F4 La3 Nd1 S4 (I4mm, No. 107) by HSE12s → maximum atom-resolved spin moment 2.859 μ_B
Cl6 Fe1 Fr2 Na1 (Fm3̄m, No. 225) by HSE06 → maximum atom-resolved spin moment 4.198 μ_B
(110) Dy1 O4 V1 surface (I4₁/amd, No. 141), 5.0 Å thick film by r2SCAN → maximum atom-resolved spin moment 4.890 μ_B
Mn2Cr3FeO8 (R-3m) by vdW-DF-cx → maximum atom-resolved spin moment 4.213 μ_B
double perovskite Cs₂NaCeCl₆ by PBEsol+SOC (remark: doubtful: the moment doesn't fit the electron count, so bands are partly filled on this k-mesh) → maximum atom-resolved spin moment 0.932 μ_B, highest atom-resolved orbital moment mL in absolute value 0.674 μ_B
Fr2 Te2 Zn1 (C2/c, No. 15), neutral Hᵢ, 30-atom simulation cell by HSE06 (remark: doubtful) → maximum atom-resolved spin moment 0.740 μ_B
(010) Ba1 F4 Mn1 surface (Cmc2₁, No. 36), 22.6 Å thick film by HSEsol (remark: not the ground state) → maximum atom-resolved spin moment 4.419 μ_B
GdSI, Bi substituting for S in a sheet, 1 in 12 by optPBE-vdW → maximum atom-resolved spin moment 6.768 μ_B
Mg1 Mn1 O6 Sc2 (R3̄, No. 148) by PBEsol+U → maximum atom-resolved spin moment 3.061 μ_B
Cr4 Mn1 S8 Zn1 (I4̄m2, No. 119) by r²SCAN-L → maximum atom-resolved spin moment 4.157 μ_B
Cr1 H6 Rb3 (Fm3̄m, No. 225) by r²SCAN+SOC → maximum atom-resolved spin moment 3.007 μ_B, highest atom-resolved orbital moment mL in absolute value 0.016 μ_B
(110) Al1 Fe1 Ru1 Ta1 surface (F4̄3m, No. 216), 8.5 Å thick film by r²SCAN+rVV10 → maximum atom-resolved spin moment 2.454 μ_B
(112̄0) Ba1 Ir1 O6 Pt1 surface (P312, No. 149), 10.6 Å thick film by HSE06 → maximum atom-resolved spin moment 0.902 μ_B
Bi1 Cl6 Y1 (C2, No. 5), S(Cl) (site 2 of 3), 1 out of 24 by r²SCAN+D3(BJ) (remark: doubtful) → maximum atom-resolved spin moment 0.751 μ_B
(001) Br4 Fe1 Tl1 surface (Pnna, No. 52), 5.1 Å thick film by HSE06 (remark: not the ground state) → maximum atom-resolved spin moment 4.002 μ_B
(112̄0) Ba1 Ir1 O6 Sb1 surface (P312, No. 149), 10.6 Å thick film by vdW-DF-cx → maximum atom-resolved spin moment 0.670 μ_B
KHoS2 (R-3m), (11-20) surface, 6.0 Å film by PBEsol (remark: not the ground state) → maximum atom-resolved spin moment 3.784 μ_B
I6 Mg2 Mn1 (P3̄1m, No. 162), two-dimensional crystal, 1L by SCAN+rVV10 → maximum atom-resolved spin moment 4.474 μ_B
Gd3Au3Bi4 (I-43d) by r2SCAN → maximum atom-resolved spin moment 7.076 μ_B
Fe2 O7 P2 (C2/m, No. 12) by PBEsol → maximum atom-resolved spin moment 3.602 μ_B
Ba3 Hf1 O9 Ti2 (P3̄m1, No. 164), Ga(Ti), 1 out of 6 by r2SCAN → maximum atom-resolved spin moment 0.058 μ_B
(101) Fe4 Mn3 surface (I4/mmm, No. 139), 8.2 Å thick film by r²SCAN+rVV10 (remark: doubtful: the cells may differ in a second way, such as a distortion that only some of them made, so their differences needn't come from the stated change) → maximum atom-resolved spin moment 4.080 μ_B
Be1 Cr1 S7 Y3 (P6₃, No. 173) by LDA (remark: not the ground state) → maximum atom-resolved spin moment 2.614 μ_B
SrMnZrN3 (P21/m), (110) surface, 9.0 Å film by HSE06 → maximum atom-resolved spin moment 2.488 μ_B